Computed values

BiNdCa in I4/mmm, No. 139 by r2SCAN+rVV10 → formation energy -0.9 eV/atom
CoMnGe<sub>4</sub> in I4/m, No. 87, (114) surface plane by r2SCAN → surface energy σ 0.8 J m⁻²
TlTbSe2 in R-3m, (10-14) surface, against: GaAs by band alignment (HSE06, as a correction to r2SCAN+rVV10) (remark: 4f levels left out) → ΔE<sub>c</sub> relative to GaAs (HSE06) 1.29 eV, hole barrier height Φ<sub>h</sub> from GaAs (HSE06) -1.00 eV, minimum band offset relative to GaAs (HSE06) -1.00 eV
antifluorite Rb<sub>2</sub>Se by r2SCAN+rVV10 → magnetic moment 0.0 μ_B/atom
PtRu<sub>2</sub>U in P4/mmm, No. 123 by r2SCAN → rigidity modulus 120 GPa, Young's modulus 311 GPa
DyH2 in Fm-3m by r2SCAN → formation energy -0.8 eV/atom; vs expt.: formation enthalpy -52.7 kcal/mol (from dissociation pressures)
V<sub>2</sub>TiN in C222<sub>1</sub>, No. 20, (131) surface plane by r2SCAN → surface energy σ 2.6 J m⁻²
Sc2ZnGe2 in P4/mbm by RPBE → E<sub>ad</sub> of H using RPBE -0.546 eV, E<sub>ads</sub> of CO (RPBE) -0.91 eV, energy of adsorption of H minus that of CO using the Hammer–Hansen–Nørskov revised PBE (RPBE) functional 0.37 eV
NbCs<sub>10</sub>AsS<sub>8</sub>Cl<sub>4</sub> in Imm2, No. 44 by HSEsol → computed E<sub>g</sub> (with SOC) 3.55 eV, mass density 3.35 g/cm^3, E<sub>hull</sub> (compound itself excluded from the hull) 51 meV per atom
VLuO<sub>4</sub> in C2/m, No. 12 by HSE06 → clamped-ion dielectric permittivity ε(∞) 3.49, wavenumber of the lowest optical phonon at the Γ point 28 cm-1, highest phonon frequency at Γ with the non-analytical term correction 1065 cm-1
Ba2Cu2ThTe5 in C2/m by r2SCAN → formation energy -1.3 eV/atom
IrCeSiN in P4/nmm, No. 129 by r2SCAN → formation energy -1.4 eV/atom
IrCaB in C2/m, No. 12 by r2SCAN → magnetic moment 0.0 μ_B/atom
Ga<sub>3</sub>VN<sub>20</sub>O<sub>56</sub> in C2, No. 5 by r2SCAN+rVV10 (remark: the magnetic order is undecided) → maximum on-site magnetic moment 1.60 Bohr magnetons, magnetisation μ<sub>0M</sub> 0.02 T, energy advantage of parallel spin alignment over the best alternative arrangement 0.0 meV per magnetic atom
AlCd<sub>2</sub>CuS<sub>4</sub> in I-4, No. 82 by r2SCAN → magnetic moment 0.0 μ_B/atom
ScBiSe<sub>3</sub> in P2<sub>1</sub>/m, No. 11 by G0W0 with spin-orbit coupling → computed electronic band gap 1.2 eV
InSbTe<sub>3</sub> in P2<sub>1</sub>/m, No. 11 by r2SCAN+rVV10 → bulk modulus 25 GPa
Ca<sub>2</sub>P<sub>6</sub>O<sub>17</sub> in P2<sub>1</sub>, No. 4 by r2SCAN+rVV10 → average volume per atom 15 Å3/atom
Cd2SnSiAs4 in I-4 by r2SCAN+rVV10 → mass density 5.41 g/cm^3, E<sub>hull</sub> (compound itself excluded from the hull) 2 meV per atom, cohesive energy per atom 3.08 eV/atom
AlRhSc in Pnma, No. 62, (100) surface plane by r2SCAN → surface energy σ 1.7 J m⁻²
Tl3AgTe2 in P21/c by r2SCAN → ion-clamped dielectric constant (r²SCAN) 15.65
ZnBaAs<sub>2</sub>O<sub>7</sub> in P2<sub>1</sub>/c, No. 14 by r2SCAN → mass density 4.78 g/cm^3, E<sub>hull</sub> (compound itself excluded from the hull) -5 meV per atom, cohesive energy per atom 4.55 eV/atom
Al<sub>7</sub>Pt<sub>4</sub>Sc<sub>3</sub> in C2/m, No. 12, (100) surface plane by r2SCAN → surface energy σ 1.6 J m⁻²
VNiO<sub>4</sub> in Cmcm, No. 63 by r2SCAN → mass density 4.38 g/cm^3